crystal  case  theory  result
gaseous TeOCl⁺  singlet, cation of: chlorooxotellurium  ωB97X-D3(BJ)  Te–O distance 1.742 Å; Te–Cl distance 2.226 Å; Cl–Te–O angle 104 deg
gaseous TeOF2  name: difluorooxotellurium  ωB97X-D3(BJ)  Te–O distance 1.749 Å; Te–F distance (center to ligand) 1.880 Å; F–Te–F angle 91 deg; F–Te–O angle 103 deg